a-SiO<sub>2</sub> surface at a coverage of 4.1 OH/nm², band of the C-C stretch of CH2 bonded to C and Si (mixed with the C-C stretch of CH3 bonded to C; rock of CH3 bonded to C; one mode per cell) at the reacting site after the step O-H* + O-Si(nPr)Cl2* → (O)2Si(nPr)Cl* + HCl (earlier: Si(nPr)Cl3 binds at O-H and loses Cl as HCl), in-plane cell area of 1.5 nm²
functional: PBEsol
remark: not checked against measurements; one small patch, and a learned potential made the glass; the product may have lower forms
IR intensity per cell from the dynamic dipole normal to the surface: 0.4 km/mol